Computed values

transition-state theory on r²SCAN+rVV10 run on phosphosilicate glass (P/Si molar ratio 0.125, simulated as Si32P4O74), reaction Si-O + H2 → Si-H + H-O of one molecule with one Si-O bond, a single typical 1.62 Å bond between the attacked Si (bound to 4 O) and the leaving O (bound to 2 Si, bond angle 137°) (remark: not checked against measurements; the glass is a bond-switching model; no tunnelling or back reaction) finished: log10 of the prefactor in s⁻¹ (including the zero-point term, 25 °C) = 11.7, log10 of the rate constant in s⁻¹ (once the molecule is beside the bond, 400 °C) = -8.0, log10 of the rate per bond in s⁻¹ (in equilibrium with the gas at 1 bar, 400 °C) = -13.9, log10 of the prefactor in s⁻¹ (including the zero-point term, 400 °C) = 11.6, log10 of the rate constant in s⁻¹ (once the molecule is beside the bond, 900 °C) = 0.2, log10 of the rate per bond in s⁻¹ (in equilibrium with the gas at 1 bar, 900 °C) = -5.1
transition-state theory on r²SCAN+rVV10 run on hydrogenated amorphous silicon carbonitride (SiCN:H) with 39% H (modelled as Si36N22C28H54), reaction Si-N + H2O → Si-OH + H-N of one molecule with one Si-N bond, at one 1.72 Å bond picked as typical, with the attacked Si bonded to 3 N and 1 C, and the leaving N to 1 H and 2 Si at angles of 118° and 128° to the bond (remark: not checked against measurements; the glass is a bond-switching model; other bonds change too; rough, as the saddle's unstable mode wasn't resolved; leaves out any barrier to the bond's final parting; no tunnelling or back reaction) finished: log10 of the prefactor in s⁻¹ (including the zero-point term, 25 °C) = 10.7, log10 of the rate constant in s⁻¹ (once the molecule is beside the bond, 400 °C) = -3.9, log10 of the rate per bond in s⁻¹ (in equilibrium with the gas at 1 bar, 400 °C) = -8.7, log10 of the prefactor in s⁻¹ (including the zero-point term, 400 °C) = 10.7, log10 of the rate constant in s⁻¹ (once the molecule is beside the bond, 900 °C) = 2.3, log10 of the rate per bond in s⁻¹ (in equilibrium with the gas at 1 bar, 900 °C) = -3.1
transition-state theory on r²SCAN+rVV10 run on methylated silica glass (SiCOH) with three Si atoms for every two methyl groups (simulation cell Si27C18O45H54), reaction Si-O + HBr → Si-Br + H-O of one molecule with one Si-O bond, scission of a representative 1.62 Å bond, with 3 O and 1 C around the attacked silicon and 2 Si subtending 150° at the leaving oxygen (remark: not checked against measurements; the glass is a bond-switching model; rough, as the saddle's unstable mode wasn't resolved; no tunnelling or back reaction) finished: log10 of the prefactor in s⁻¹ (including the zero-point term, 900 °C) = 11.1
transition-state theory on r²SCAN+rVV10 run on non-crystalline SiC hydrogenated to 42 at.% H (cell formula Si40C44H60), reaction Si-CH3 + NH3 → Si-NH2 + CH4 of one molecule with one Si-CH3 bond, at one 1.87 Å bond picked for a low transition state, with the attacked Si bonded to 1 H and 3 C, and the leaving C to 3 H and 1 Si at angles of 107°, 112° and 114° to the bond (remark: not checked against measurements; the glass is a bond-switching model; no tunnelling or back reaction) finished: log10 of the prefactor in s⁻¹ (including the zero-point term, 900 °C) = 12.7
transition-state theory on r²SCAN+rVV10 run on amorphous Si30B8O72 (borosilicate glass, 4 B : 15 Si), reaction Si-O + H2O → Si-OH + H-O of one molecule with one Si-O bond, at one 1.63 Å bond picked for a low transition state and for a low product, with the attacked Si bonded to 4 O, and the leaving O to 1 B and 1 Si at an angle of 137° to the bond (remark: not checked against measurements; the glass is a bond-switching model; no tunnelling or back reaction) finished: log10 of the prefactor in s⁻¹ (including the zero-point term, 25 °C) = 13.0, log10 of the rate constant in s⁻¹ (once the molecule is beside the bond, 400 °C) = 7.9, log10 of the rate per bond in s⁻¹ (in equilibrium with the gas at 1 bar, 400 °C) = 2.0, log10 of the prefactor in s⁻¹ (including the zero-point term, 400 °C) = 12.2, log10 of the rate constant in s⁻¹ (once the molecule is beside the bond, 900 °C) = 9.4, log10 of the rate per bond in s⁻¹ (in equilibrium with the gas at 1 bar, 900 °C) = 3.3
transition-state theory on r²SCAN+rVV10 run on 7 at.% F-doped silica glass (SiOF) modeled as Si36F8O68, reaction Si-O + H2O → Si-OH + H-O of one molecule with one Si-O bond, a single typical 1.62 Å bond between the attacked Si (bound to 4 O) and the leaving O (bound to 2 Si, bond angle 150°) (remark: not checked against measurements; the glass is a bond-switching model; no tunnelling or back reaction) finished: log10 of the prefactor in s⁻¹ (including the zero-point term, 900 °C) = 11.5
transition-state theory on r²SCAN+rVV10 run on amorphous SiO2, reaction Si-O + HF → Si-F + H-O of one molecule with one Si-O bond, at one 1.63 Å bond picked for a low transition state, with the attacked Si bonded to 4 O, and the leaving O to 2 Si at an angle of 125° to the bond (remark: not checked against measurements; a learned potential made the glass; no tunnelling or back reaction) finished: log10 of the prefactor in s⁻¹ (including the zero-point term, 25 °C) = 13.3, log10 of the rate constant in s⁻¹ (once the molecule is beside the bond, 400 °C) = 5.7, log10 of the rate per bond in s⁻¹ (in equilibrium with the gas at 1 bar, 400 °C) = 2.3, log10 of the prefactor in s⁻¹ (including the zero-point term, 400 °C) = 12.5, log10 of the rate constant in s⁻¹ (once the molecule is beside the bond, 900 °C) = 8.3, log10 of the rate per bond in s⁻¹ (in equilibrium with the gas at 1 bar, 900 °C) = 3.7
transition-state theory on r²SCAN+rVV10 run on OSG (SiCOH) with a Si-CH2-Si to Si-O-Si ratio of 1:3 (Si32C16O48H32 cell), reaction Si-O + H2 → Si-H + H-O of one molecule with one Si-O bond, a single typical 1.63 Å bond between the attacked Si (bound to 4 O) and the leaving O (bound to 2 Si, bond angle 144°) (remark: not checked against measurements; the glass is a bond-switching model; no tunnelling or back reaction) finished: log10 of the prefactor in s⁻¹ (including the zero-point term, 900 °C) = 8.7
transition-state theory on r²SCAN+rVV10 run on low-k organosilicate glass (SiCOH) with a 1:3 CH3:Si ratio (Si30C10O55H30 supercell), reaction Si-O + HCl → Si-Cl + H-O of one molecule with one Si-O bond, a single typical 1.62 Å bond between the attacked Si (bound to 4 O) and the leaving O (bound to 2 Si, bond angle 132°) (remark: not checked against measurements; the glass is a bond-switching model; the highest of 2 saddles; no tunnelling or back reaction) finished: log10 of the prefactor in s⁻¹ (including the zero-point term, 25 °C) = 11.2, log10 of the rate constant in s⁻¹ (once the molecule is beside the bond, 400 °C) = -1.7, log10 of the rate per bond in s⁻¹ (in equilibrium with the gas at 1 bar, 400 °C) = -6.1, log10 of the prefactor in s⁻¹ (including the zero-point term, 400 °C) = 11.7, log10 of the rate constant in s⁻¹ (once the molecule is beside the bond, 900 °C) = 4.2, log10 of the rate per bond in s⁻¹ (in equilibrium with the gas at 1 bar, 900 °C) = -1.0
transition-state theory on r²SCAN+rVV10 run on Si44N62H26 supercell representing amorphous SiN:H with 20 at% H, reaction Si-H + NH3 → Si-NH2 + H2 of one molecule with one Si-H bond, single site chosen for low product energy, bond length: 1.49 Å, attacked Si coordination: 1 H + 3 N, leaving H coordination: 1 Si (remark: not checked against measurements; the glass is a bond-switching model; no tunnelling or back reaction) finished: log10 of the prefactor in s⁻¹ (including the zero-point term, 900 °C) = 11.1
transition-state theory on r²SCAN+rVV10 run on amorphous Si4O5N2 network, reaction Si-O + HF → Si-F + H-O of one molecule with one Si-O bond, one site selected for low final-state energy, d(Si–O) = 1.65 Å, ∠Si–O–Si = 91°, attacked Si with 2 O and 2 N neighbors, leaving O with 2 Si (remark: not checked against measurements; a learned potential made the glass; the attacked bond doesn't fully break; no tunnelling or back reaction) finished: log10 of the prefactor in s⁻¹ (including the zero-point term, 25 °C) = 13.3, log10 of the rate constant in s⁻¹ (once the molecule is beside the bond, 400 °C) = 9.5, log10 of the rate per bond in s⁻¹ (in equilibrium with the gas at 1 bar, 400 °C) = 3.0, log10 of the prefactor in s⁻¹ (including the zero-point term, 400 °C) = 13.0, log10 of the rate constant in s⁻¹ (once the molecule is beside the bond, 900 °C) = 10.9, log10 of the rate per bond in s⁻¹ (in equilibrium with the gas at 1 bar, 900 °C) = 4.1
transition-state theory on r²SCAN+rVV10 run on silicon-rich amorphous SiN:H network in which H makes up 13% of the atoms (Si52N56H16 cell), reaction Si-N + HF → Si-F + H-N of one molecule with one Si-N bond, one scissile bond of 1.78 Å, chosen for a low-energy TS, Si under attack linked to 3 N and 1 Si, leaving-group N linked to 3 Si at 103° and 113° to the scissile bond (remark: not checked against measurements; the glass is a bond-switching model; the attacked bond doesn't fully break; no tunnelling or back reaction) finished: log10 of the prefactor in s⁻¹ (including the zero-point term, 900 °C) = 12.5
transition-state theory on r²SCAN+rVV10 run on B- and P-doped silica glass with B:P:Si = 3:2:14 (simulated as Si28B6P4O75), reaction Si-O + HF → Si-F + H-O of one molecule with one Si-O bond, single site chosen for a low-energy product: bond length 1.61 Å, Si under attack bound to 4 O, departing O bound to 1 B and 1 Si with a bond angle of 130° (remark: not checked against measurements; the glass is a bond-switching model; no tunnelling or back reaction) finished: log10 of the prefactor in s⁻¹ (including the zero-point term, 900 °C) = 12.7
transition-state theory on r²SCAN+rVV10 run on amorphous Ta2O5, reaction Ta-O + H2O → Ta-OH + H-O of one molecule with one Ta-O bond, at one 2.05 Å bond picked as typical, with the attacked Ta bonded to 6 O, and the leaving O to 3 Ta at angles of 108° and 124° to the bond (remark: not checked against measurements; a learned potential made the glass; other bonds change too; rough, as the saddle's unstable mode wasn't resolved; the attacked bond doesn't fully break; a higher saddle may lie on the way; no tunnelling or back reaction) finished: log10 of the prefactor in s⁻¹ (including the zero-point term, 25 °C) = 13.6, log10 of the prefactor in s⁻¹ (including the zero-point term, 400 °C) = 13.2, log10 of the prefactor in s⁻¹ (including the zero-point term, 900 °C) = 13.0
transition-state theory on r²SCAN+rVV10 run on amorphous Si2N2O, reaction Si-O + HBr → Si-Br + H-O of one molecule with one Si-O bond, at one 1.64 Å bond picked as typical, with the attacked Si bonded to 1 O and 3 N, and the leaving O to 2 Si at an angle of 126° to the bond (remark: not checked against measurements; a learned potential made the glass; the highest of 2 saddles; rough, as the saddle's unstable mode wasn't resolved; no tunnelling or back reaction) finished: log10 of the prefactor in s⁻¹ (including the zero-point term, 900 °C) = 11.9
transition-state theory on r²SCAN+rVV10 run on amorphous SiO2 with one OH group per six Si atoms (Si36O75H6 model), reaction Si-OH + HF → Si-F + H2O of one molecule with one Si-OH bond, single site chosen for a low-energy product: bond length 1.6 Å, Si under attack bound to 4 O, departing O bound to 1 H and 1 Si with a bond angle of 118° (remark: not checked against measurements; the glass is a bond-switching model; the highest of 2 saddles; no tunnelling or back reaction) finished: log10 of the prefactor in s⁻¹ (including the zero-point term, 900 °C) = 11.8